Simulation summary

[r²SCAN, for the best-conducting or the mean polarisation] Zr3AlO (Cmcm) (remark: above a zero of ε1 at 1.47 eV that is too damped to count): Epl of the lowest plasmon mode (best-conducting or average polarization) = 16.24 eV
[r²SCAN+rVV10] Ag₂Ga₂Te₃S (#5): K0 = 49 GPa
[r²SCAN, from the optical spectrum] Ti₆Ni₇ (#139), wavelength: 633, thickness: 10: Drude plasma energy ħω_p = 2.41 eV
[r2SCAN] Ba₂Tl₃Sn (#8): modulus of rigidity (G) = 13 GPa, modulus of elasticity = 34 GPa